First-principles data

formula  case  theory  remark  result
a-InGaZnO4 at a low density of 5.53 g/cm³  O atom (bonded to 1 Ga and 3 Zn; 3.28 Å from the defect) at an O vacancy (charge +2; the missing O was bonded to 2 In and 1 Ga; nearest metals In at 2.1 Å, In at 2.5 Å, Ga at 2.6 Å, Ga at 3.2 Å and Zn at 3.6 Å)  LAK on r2SCAN geometries  such values missed their lab check; a learned potential made the glass; includes a lasting rearrangement of the glass  quadrupole coupling C_Q of ¹⁷O -2.35 MHz
amorphous In-Ga-Zn-O (In:Ga:Zn = 2:1:1)  O atom (bonded to 3 In and 1 Ga at 1.86 to 2.37 Å), sample 4, generated by quenching, no defect introduced  LAK on r2SCAN geometries  such values missed their lab check; a learned potential made the glass; the sign means little, as η is near 1  quadrupole coupling C_Q of ¹⁷O 1.49 MHz
amorphous In-Ga-Zn-O (In:Ga:Zn = 1:1:2)  O atom (bonded to 3 In and 1 Zn; 3.89 Å from the defect) at interstitial H (charge -1; as a hydroxyl; nearest metals Zn at 2.3 Å, Zn at 2.4 Å, In at 2.5 Å, Zn at 2.8 Å and Zn at 3.1 Å)  LAK on r2SCAN geometries  such values missed their lab check; a learned potential made the glass; metals trap two of the electrons, and in HSE06 such forms are almost never as stable as charge +1  quadrupole coupling C_Q of ¹⁷O -2.61 MHz
amorphous Ga2O3  O atom (bonded to 3 Ga; 3.75 Å from the defect) at interstitial H (charge +1; as a hydroxyl; nearest metals Ga at 2.4 Å, Ga at 2.5 Å, Ga at 2.6 Å, Ga at 2.6 Å and Ga at 2.7 Å)  r2SCAN  such values missed their lab check; a learned potential made the glass  quadrupole coupling C_Q of ¹⁷O 4.19 MHz; field-gradient asymmetry η 0.38